PET-OMAD-S (machine-learned potential) gives cubic CaAuAgIn (F-43m) a longitudinal speed of sound in a polycrystal of 3.230 km/s, a transverse speed of sound in a polycrystal of 1.504 km/s and an elastic Debye temperature of 184.2 K.
GGA-PBEsol gives orthorhombic MnNi<sub>5</sub> (Cmmm) a longitudinal speed of sound in a polycrystal of 6.219 km/s, a transverse speed of sound in a polycrystal of 3.417 km/s and an elastic Debye temperature of 515.5 K.
GGA-PBEsol predicts that cubic LiNbOsSi (F-43m) has a longitudinal speed of sound in a polycrystal of 5.914 km/s, a transverse speed of sound in a polycrystal of 3.198 km/s and an elastic Debye temperature of 445.1 K.
GGA-PBEsol predicts that monoclinic Be<sub>2</sub>Zn<sub>4</sub>S<sub>2</sub>Te<sub>3</sub>Se (C2) has a longitudinal speed of sound in a polycrystal of 4.555 km/s, a transverse speed of sound in a polycrystal of 2.480 km/s and an elastic Debye temperature of 294.2 K.
GGA-PBEsol gives monoclinic Mg<sub>2</sub>SnGeAs<sub>2</sub>P<sub>2</sub> (C2) a longitudinal speed of sound in a polycrystal of 4.929 km/s, a transverse speed of sound in a polycrystal of 2.584 km/s and an elastic Debye temperature of 295.7 K.
LDA predicts that cubic Ca<sub>3</sub>HgF<sub>8</sub> (Pm-3m) has a longitudinal speed of sound in a polycrystal of 5.586 km/s, a transverse speed of sound in a polycrystal of 2.797 km/s and an elastic Debye temperature of 397.8 K.
GGA-PBEsol predicts that monoclinic ordered TaGe<sub>0.5</sub>Si<sub>1.5</sub> (C2) has a longitudinal speed of sound in a polycrystal of 5.785 km/s, a transverse speed of sound in a polycrystal of 3.380 km/s and an elastic Debye temperature of 455.0 K.
PET-OMat-S (machine-learned potential) gives Ca4Ni (Pm-3m) a longitudinal speed of sound in a polycrystal of 4.644 km/s, a transverse speed of sound in a polycrystal of 2.751 km/s and an elastic Debye temperature of 279.1 K.
HISS predicts that cubic SrMg<sub>2</sub>In (F-43m) has a longitudinal speed of sound in a polycrystal of 3.904 km/s, a transverse speed of sound in a polycrystal of 2.240 km/s and an elastic Debye temperature of 246.1 K.
AM05 predicts that orthorhombic MgCd<sub>3</sub>Te<sub>2</sub>S<sub>2</sub> (Fmm2) has a longitudinal speed of sound in a polycrystal of 3.697 km/s, a transverse speed of sound in a polycrystal of 1.760 km/s and an elastic Debye temperature of 191.1 K.
GGA-PBEsol predicts that monoclinic ScNb<sub>2</sub>Pt<sub>6</sub>Ni<sub>3</sub> (C2/m) has a longitudinal speed of sound in a polycrystal of 4.999 km/s, a transverse speed of sound in a polycrystal of 2.597 km/s and an elastic Debye temperature of 355.8 K.
r²SCAN gives Ba2Pd2SiGe5 (Amm2) a longitudinal speed of sound in a polycrystal of 4.403 km/s, a transverse speed of sound in a polycrystal of 2.459 km/s and an elastic Debye temperature of 293.4 K.
PET-OMAD-S+D3(BJ) (machine-learned potential) gives Ag3VTe4 (P-43m) a longitudinal speed of sound in a polycrystal of 2.431 km/s, a transverse speed of sound in a polycrystal of 1.264 km/s and an elastic Debye temperature of 137.8 K.
PET-MAD-S 1.6 (machine-learned potential) gives cubic RhZnCu<sub>4</sub> (F-43m) a longitudinal speed of sound in a polycrystal of 4.689 km/s, a transverse speed of sound in a polycrystal of 2.272 km/s and an elastic Debye temperature of 328.3 K.
GGA-PBEsol gives WMoPt2 (P4/mmm) a longitudinal speed of sound in a polycrystal of 5.349 km/s, a transverse speed of sound in a polycrystal of 2.963 km/s and an elastic Debye temperature of 398.6 K.
GGA-PBEsol predicts that orthorhombic W<sub>2</sub>PtPd<sub>3</sub> (Pmm2) has a longitudinal speed of sound in a polycrystal of 5.254 km/s, a transverse speed of sound in a polycrystal of 2.806 km/s and an elastic Debye temperature of 381.1 K.